Simulation summary

cubic MoCr₄Ir (space group F-43m) | r2SCAN | absolute value of the spin moment μS at the Cr site (SOC included): 0.38 μ_B